Computed values

Within GGA-PBEsol, Ga2InAlSb4 (Pm) (superlattice period 3 + 3) is found to have a mean distance from In to its 4 nearest neighbours of 2.789 Å and a mean distance from Al to its 4 nearest neighbours of 2.659 Å.
InAlPBr (Pm) (superlattice period 2 + 2) was studied in GGA-PBEsol, where its mean distance from In to its 4 nearest neighbours equals 2.720 Å and its mean distance from Al to its 4 nearest neighbours equals 2.549 Å.